First-principles data

Within DD-PBE0 on HSE06 geometries, a C interstitial defect (Cᵢ) in zinc-blende GaAs (F4̄3m) (charge +1, spin 1/2, about C2v symmetry, nucleus: As with 4 Ga at 2.36 to 2.48 Å, 3.53 Å from the atom with the most spin, mean of 2 alike) is found to have an eQV_zz/h at the ⁷⁵As nucleus of 39.5 MHz and a N↑ − N↓ in the atom's Voronoi cell of 0.026 electrons.